Calculated properties

KAgAlF5 (Pmmm, #47) by RPBE (remark: doubtful) => directional harmonic mean hole mass ⟨1/mh*⟩⁻¹ 5.385 mₑ